Simulation summary

r2SCAN ΔSCF on r2SCAN+rVV10 geometries run on (101)-oriented α-cristobalite SiO2 with a single-silanol surface concentration of 4.9 × 10¹⁴ cm⁻², surface O atom (bonded to Si, and to Mo of the adsorbate; 0.3 Å below the adsorbate-free surface's top heavy atom) beside the adsorbed product of the step O-MoCl4* + iPrOH → O-MoCl3(OiPr)* + HCl (earlier: MoCl5 binds at O-H and loses Cl as HCl), θ = 0.61 nm⁻² (remark: its lab check passed, but had no case like this; the product may have lower forms) finished: core-level O 1s binding energy (from the vacuum level of the adsorbate-free surface, calibrated to one measured line) = 537.27 eV, core-level O 1s binding-energy shift (relative to the substrate's own line) = -0.70 eV, initial-state part of the O 1s shift (relative to the substrate's own line) = 0.57 eV, final-state (screening) part of the O 1s shift (relative to the substrate's own line) = -1.27 eV